Computed values

crystal  symmetry  functional  reflectance (450 nm) [%]  reflectance (550 nm) [%]  reflectance (633 nm) [%]  reflectance (650 nm) [%]
La2Ag3In4Al  P-4m2  r2SCAN  50  52  54  55
Cr2O3F  Imma  r2SCAN+U  16  12  11  11